Task: estimate the DFT-HSE06 result for a sheet of In7GaSe8 (remark: doubtful).
Answer: electron affinity 4.17 eV

Task: estimate the TM result for a (010)-oriented Pb4SnS2Se3 surface in Cm, No. 8 (4.2 Å film).
Answer: electron affinity 3.13 eV